Calculated properties

According to r2SCAN meta-GGA, an O atom (bonded to 2 Ga and 2 Zn; 3.05 Å from the defect) at an O vacancy (charge 0; the missing O was bonded to 1 In, 1 Ga and 2 Zn; nearest metals Zn at 1.7 Å, In at 1.7 Å, Zn at 1.8 Å, Ga at 2.4 Å and Ga at 3.6 Å) in amorphous In-Ga-Zn oxide (In:Ga:Zn = 1:4:1) (remark: such values missed their lab check; a learned potential made the glass) has an oxygen-17 quadrupolar coupling C_Q of 5.13 MHz and a η (EFG) of 0.38.
According to ωB97M-V/SMD//B3LYP-D4, the first transition state in the aqueous oxidation of the Si-Ge bond of SiH3-GeH3 (a cluster model of SiGe) by H2O2 with F⁻ (3 further explicit waters, etchant at 1 mol/L, its parts already together, multistep oxidation; at this point: Si-O forms and 2 H transfers) has a Si(central)–Ge(leaving) Wiberg index of 0.99, a partial charge on the central Si from IAO population analysis of 0.50 e, a q_IAO(leaving Ge) of 0.20 e and a Wiberg bond index of the forming Si–O bond of 0.18.